Computed values

tetragonal BeGeN2 [I-42d, #122]
functional: r2SCAN
bulk modulus: 209 GPa

monoclinic O6SbSr2Y [P2_1/c, #14]
functional: r2SCAN
bulk modulus: 145 GPa